DFT results

Task: estimate the HSE06-D3(BJ) on r2SCAN+rVV10 geometries result for a free-standing 1H-MoS2 monolayer with one top-face S monovacancy and a single C atom on the sheet (remark: r2SCAN+rVV10 missed the one such barrier measured; bonds of the sheet break open; new bonds form within the sheet; a lower site may be missing; only between two bound sites, not for getting free; partly strain, at r2SCAN+rVV10's lattice constant).
Answer: barrier to pass through the sheet from where it lands, from above 4.21 eV and activation energy for crossing the sheet upward from its landing site 0.55 eV

Task: estimate the r2SCAN+rVV10 result for a lone H atom on free-standing monolayer h-BN with a four-atom defect hole consisting of one B site and its three neighbouring sites (remark: r2SCAN+rVV10 missed the one such barrier measured; bonds of the sheet break open; only between two bound sites, not for getting free; leaving the opening costs more).
Answer: through-sheet diffusion barrier measured from the landing position 0.23 eV